Simulation summary

## ordered Ba0.5Sr0.5Hf0.5Zr0.5O3 in P4/nmm, tetragonal
GGA-PBEsol results
volume: 14.2 Å³/atom

## Fe2O3(0001) slab in R-3c, rhombohedral, 8.8 Å film
rigid-ion Morse (force field) results
surface energy: 3.66 J/m2
experiment: Fe2O3 (haematite, R-3c): mean surface energy = 1.357 J/m² (surface free energy in vacuo)

## MgSn3O4 in I4mm, tetragonal, two-dimensional structure, 1 layer
PBEsol+D3 results
remark: doubtful
electron affinity: 1.54 eV

## double perovskite Ba2NiWO6
PBEsol0 results
largest spin moment on one atom: 1.735 μB
experiment: ordered moment = 2.3 μB (perovskite, for Ni, neutron diffraction)

## IrO2 in P4_2/mnm, tetragonal, neutral iridium vacancy, under +0.75% of biaxial strain in the (001) plane, 24-atom cell
GGA-PBEsol results
mean outward shift of the defect site's first shell of neighbours: 0.101 Å
largest shift of a host atom: 0.136 Å

## SrEuSi4 in I-4m2, tetragonal
GGA-PBEsol results
volume: 20.8 Å³/atom

## CoSi2, film, in (111) orientation,, about 9 Å thick, with W for the outermost Si
optB88-vdW results
net moment: 0.10 μB/atom

## Bi5SbTe9, two-dimensional structure
LAK results
electron affinity: 4.15 eV